DFT results

crystal  case  functional  remark  energy above the average of the two neighbouring charge states (positive values indicate a form that is never stable) [eV]
low-density a-InGaZnO₄ (ρ = 5.53 g/cm³)  O vacancy holding one H (charge 0; as H on metal; the missing O was bonded to 1 In, 1 Ga and 1 Zn; nearest metals Ga at 1.7 Å, Zn at 2.2 Å, In at 2.3 Å, Ga at 2.8 Å and Ga at 3.3 Å)  HSE06 hybrid DFT  not checked against measurements; a learned potential made the glass; it may ionize in a larger cell  1.75
amorphous phase of In-Ga-Zn-O with 2:1:2 cation stoichiometry  O vacancy holding one H (charge 0; as H on metal; the missing O was bonded to 2 Ga and 1 Zn; nearest metals Ga at 1.7 Å, Zn at 1.9 Å, Ga at 2.3 Å, Zn at 3.0 Å and In at 3.4 Å)  HSE06 hybrid DFT  not checked against measurements; a learned potential made the glass; it may ionize in a larger cell  1.00
a-GaZnO (Ga:Zn = 2:1)  O vacancy holding one H (charge 0; as H on metal; the missing O was bonded to 2 Ga and 1 Zn; nearest metals Ga at 1.6 Å, Zn at 1.8 Å, Ga at 3.0 Å, Zn at 3.3 Å and Ga at 3.4 Å)  HSE06 hybrid DFT  not checked against measurements; a learned potential made the glass  1.62
amorphous phase of In-Ga-Zn-O with 1:1:4 cation stoichiometry  O vacancy with one H 2.3 Å away (charge 0; as H on metal; the missing O was bonded to 1 In and 3 Zn; the metals nearest to the vacant site are Zn at 1.7 Å, Zn at 1.8 Å, Zn at 1.8 Å, In at 2.3 Å and Ga at 3.6 Å)  HSE06 hybrid DFT  not checked against measurements; a learned potential made the glass; it may ionize in a larger cell  0.59